Simulation summary

Q: What does HSE06 hybrid DFT give for Pb2GeCl6 in C2/m (on the lattice of Pb2GeBr6)?
A: The electron effective mass m* is 0.76 m_0.